Calculated properties

tetragonal Ni4Au3 in I4/mmm, no spin by LDA (remark: doubtful: it includes the strain energy of another functional's geometry) => relative energy E_rel (FM-initialized state taken as zero) 3.57 meV per Ni atom
tetragonal Sr2NiO2Cl2 in I4/mmm, spins alternating (110) planes by r²SCAN (remark: doubtful: it includes the strain energy of another functional's geometry) => relative energy E_rel (FM-initialized state taken as zero) 64.51 meV per Ni atom
tetragonal MgPt2Ni in P4/mmm, spins alternating (100) planes by r²SCAN (remark: doubtful) => relative energy E_rel (FM-initialized state taken as zero) 70.14 meV per Ni atom
Ni3PtAg5 in Imm2, spins alternating (100) planes by BEEF-vdW (remark: doubtful: it includes the strain energy of another functional's geometry) => relative energy E_rel (FM-initialized state taken as zero) 1.38 meV per Ni atom